First-principles data

When HgZn<sub>2</sub>Te<sub>3</sub> (Cm, No. 8) (Cm order) is calculated with PET-OMat-S (machine-learned potential), the S-wave velocity of the polycrystalline material is 1.678 km s⁻¹ and the elastic-constant Debye temperature T<sub>D</sub> is 176.0 K.
When Ni8Si (I4/mmm) is calculated with r2SCAN, the S-wave velocity of the polycrystalline material is 3.363 km s⁻¹ and the elastic-constant Debye temperature T<sub>D</sub> is 511.9 K.
When Na2GaI3 (C2/m) (C2/m order) is calculated with MACE-MPA-0 (machine-learned potential), the S-wave velocity of the polycrystalline material is 1.415 km s⁻¹ and the elastic-constant Debye temperature T<sub>D</sub> is 142.6 K.
When EuLi<sub>4</sub>P<sub>3</sub> (P4/mmm, No. 123) is calculated with PBEsol, the S-wave velocity of the polycrystalline material is 3.346 km s⁻¹ and the elastic-constant Debye temperature T<sub>D</sub> is 431.8 K.
When O4 Pd1 Pt1 Rb2 (P1) is calculated with SevenNet-0 (machine-learned potential), the S-wave velocity of the polycrystalline material is 1.537 km s⁻¹ and the elastic-constant Debye temperature T<sub>D</sub> is 181.6 K.
We ran PBEsol on Ca2Rh (I4/mcm) and found that its S-wave velocity of the polycrystalline material is 2.342 km s⁻¹ and its elastic-constant Debye temperature T<sub>D</sub> is 267.3 K.
We ran r2SCAN on ZrTiCoSi<sub>2</sub> (I-4m2, No. 119) and found that its S-wave velocity of the polycrystalline material is 3.345 km s⁻¹ and its elastic-constant Debye temperature T<sub>D</sub> is 448.6 K.
We ran r2SCAN on Mo<sub>7</sub>Co (R-3m, No. 166) (remark: not the ground state) and found that its S-wave velocity of the polycrystalline material is 3.319 km s⁻¹ and its elastic-constant Debye temperature T<sub>D</sub> is 446.5 K.
When BiSbSe3 (P-1) is calculated with MACE-MPA-0 (machine-learned potential), the S-wave velocity of the polycrystalline material is 1.229 km s⁻¹ and the elastic-constant Debye temperature T<sub>D</sub> is 128.4 K.
When Sc<sub>2</sub>S<sub>2</sub>Te (Immm, No. 71) is calculated with rev-vdW-DF2, the S-wave velocity of the polycrystalline material is 2.953 km s⁻¹ and the elastic-constant Debye temperature T<sub>D</sub> is 335.1 K.
When LaMn2SiGeC (P4mm) is calculated with r2SCAN, the S-wave velocity of the polycrystalline material is 3.395 km s⁻¹ and the elastic-constant Debye temperature T<sub>D</sub> is 444.8 K.
When Ba<sub>2</sub>Ir<sub>3</sub>Pt (C2/m, No. 12) is calculated with PET-OMat-S (machine-learned potential), the S-wave velocity of the polycrystalline material is 1.769 km s⁻¹ and the elastic-constant Debye temperature T<sub>D</sub> is 213.6 K.
We ran r2SCAN on CrPtAl (P6<sub>3</sub>/mmc, No. 194) (remark: not the ground state) and found that its S-wave velocity of the polycrystalline material is 2.440 km s⁻¹ and its elastic-constant Debye temperature T<sub>D</sub> is 331.4 K.
We ran PBEsol on La<sub>2</sub>MnPd<sub>3</sub>P<sub>4</sub> (P-4m2, No. 115) (remark: not the ground state) and found that its S-wave velocity of the polycrystalline material is 2.679 km s⁻¹ and its elastic-constant Debye temperature T<sub>D</sub> is 345.1 K.
When LaLuSi<sub>2</sub> (Amm2, No. 38) is calculated with r2SCAN, the S-wave velocity of the polycrystalline material is 2.740 km s⁻¹ and the elastic-constant Debye temperature T<sub>D</sub> is 318.0 K.
We ran r2SCAN on Fe<sub>2</sub>WCSn (P4/mmm, No. 123) (on the lattice of Fe2CrCSn) and found that its S-wave velocity of the polycrystalline material is 3.288 km s⁻¹ and its elastic-constant Debye temperature T<sub>D</sub> is 472.3 K.
We ran r2SCAN on Mn<sub>3</sub>Fe<sub>2</sub>Ni (P3m1, No. 156) and found that its S-wave velocity of the polycrystalline material is 2.356 km s⁻¹ and its elastic-constant Debye temperature T<sub>D</sub> is 332.4 K.
When Be<sub>2</sub>CuScTe<sub>4</sub> (Aem2, No. 39) is calculated with SevenNet-0+D3(BJ) (machine-learned potential), the S-wave velocity of the polycrystalline material is 1.139 km s⁻¹ and the elastic-constant Debye temperature T<sub>D</sub> is 130.9 K.
We ran PBEsol on Zn2Si2As3Sb (C2) and found that its S-wave velocity of the polycrystalline material is 2.876 km s⁻¹ and its elastic-constant Debye temperature T<sub>D</sub> is 335.9 K.
When Ti<sub>2</sub>PtSiGe (I4/m, No. 87) is calculated with PET-OMat-S (machine-learned potential), the S-wave velocity of the polycrystalline material is 3.129 km s⁻¹ and the elastic-constant Debye temperature T<sub>D</sub> is 416.3 K.
When HgMgSeTe (Pmn2<sub>1</sub>, No. 31) is calculated with PBEsol, the S-wave velocity of the polycrystalline material is 1.531 km s⁻¹ and the elastic-constant Debye temperature T<sub>D</sub> is 164.4 K.
We ran PET-OMAD-S (machine-learned potential) on Ag2CdSnSSe3 (Aem2) and found that its S-wave velocity of the polycrystalline material is 1.482 km s⁻¹ and its elastic-constant Debye temperature T<sub>D</sub> is 167.5 K.
When HgZnSeTe (P1) (P1 order with 58% unlike pairs) is calculated with MACE-MPA-0+D3(BJ) (machine-learned potential), the S-wave velocity of the polycrystalline material is 1.502 km s⁻¹ and the elastic-constant Debye temperature T<sub>D</sub> is 164.3 K.
We ran PBEsol on UAg2Si2 (I4/mmm) and found that its S-wave velocity of the polycrystalline material is 2.430 km s⁻¹ and its elastic-constant Debye temperature T<sub>D</sub> is 310.6 K.